DFT (r2SCAN) predicts that tulameenite (FePt₂Cu) has a lowest energy change on exchanging the positions of two dissimilar atoms of 0.32 eV. DFT (r2SCAN) predicts that hexagonal lithium zinc antimonide (P6₃mc) (remark: another defect is cheaper) has a lowest energy change on exchanging the positions of two dissimilar atoms of 1.31 eV. DFT (r2SCAN) gives Cd1 Ge1 S4 Zn1 (I4̄) a lowest energy change on exchanging the positions of two dissimilar atoms of 0.22 eV. r2SCAN+rVV10 gives Hf3 Te2 (I4/mmm) a lowest energy change on exchanging the positions of two dissimilar atoms of 3.55 eV.